| Compound | Symmetry | Case | Functional | Band gap calculated with the PBEsol functional [eV] | expt. |
|---|---|---|---|---|---|
| yttrium niobium silicide YNbSi | P4/nmm | compare: mixture | GGA-PBEsol | 0.00 | - |
| CaBeO2 | I-42d | compare: mixture | GGA-PBEsol | 4.88 | - |
| spinel MgRh$_{2}$O$_{4}$ | Fd-3m | compare: mixture | GGA-PBEsol | 1.06 | - |
| CrOCl | Pmmn | compare: mixture | GGA-PBEsol | 0.58 | band gap = 2.8 eV (bulk) |
| lanthanum rhodium boride LaRh$_{3}$B$_{2}$ | P6/mmm | compare: mixture | GGA-PBEsol | 0.00 | band gap = 0 eV (CaCu5 type, a metal, no gap) |
| Sr5La7Cu12O36 | C2 | compare: mixture | GGA-PBEsol | 0.00 | - |